DFT results

## Ba4PtP in P2/m, -0.5% biaxial strain in the (010) plane
LDA results
average DOS within approximately ±0.2 eV of the Fermi level: 0.693 states/eV per atom

## ZrVNb2N4 in P3m1
rVV10 results
average DOS within approximately ±0.2 eV of the Fermi level: 0.301 states/eV per atom

## Al4P2AsSb in P3m1
r²SCAN results
lowest ω_opt(Γ) (< 0 if imaginary): 52.68 cm-1
average lattice thermal conductivity at room temperature: 36.42 W/m·K
lattice thermal conductivity perpendicular to the c axis at room temperature: 43.83 W/m·K
average κL at room temperature (isotopically pure): 36.83 W/m·K

## tetragonal MgRh₂NiC in P4/mmm
WC results
volume per atom: 12.3 Å³ per atom

## rhombohedral Co₃Ge₂ in R-3m
r²SCAN results
a-axis lattice constant: 4.949 angstrom
c lattice constant: 18.35 angstrom
density: 8.242 g/cc
⟨dNN⟩: 2.415 angstrom

## tetragonal ordered TaW₀.₅Mo₀.₅ in P4/mmm
EAM (force field) results
lowest ω_opt(Γ) (< 0 if imaginary): 108.4 cm-1

## HfRuI4Br2 in C2/m
PET-MAD-S 1.6+D3(BJ) (machine-learned potential) results
bulk modulus B: 16 GPa

## monoclinic TaW₂CN₂ in C2, pressure: 5 GPa
r²SCAN results
remark: without LO-TO splitting
top zone-centre optical mode: 690 cm-1